{"formula": "BaBr6Ni", "sg": "R-3m, #166", "xc": "rSCAN", "remark": "doubtful: it includes the strain energy of another functional's geometry", "heat of formation [eV per atom]": -1.19}
{"formula": "Ga4As3Bi", "sg": "P-43m", "xc": "PBEsol", "heat of formation [eV per atom]": -0.17}
{"formula": "Al6TeSe5", "sg": "C2/m", "xc": "PBEsol", "heat of formation [eV per atom]": -0.40}
{"formula": "Mg4NaSb3", "sg": "R-3m, #166", "xc": "PBEsol", "heat of formation [eV per atom]": -0.41}
{"formula": "Hf4N", "sg": "Pm-3m, #221", "xc": "PET-OMat-S (machine-learned potential)", "heat of formation [eV per atom]": -0.74}
{"formula": "Co2GaAl", "sg": "P4/mmm", "xc": "MACE-MPA-0 (machine-learned potential)", "heat of formation [eV per atom]": -0.45}
{"formula": "Ag2InAlS2Se2", "sg": "C2", "xc": "HSE06", "heat of formation [eV per atom]": -0.69}
{"formula": "AuLaPdY", "sg": "F-43m, #216", "xc": "SCAN", "heat of formation [eV per atom]": -0.95}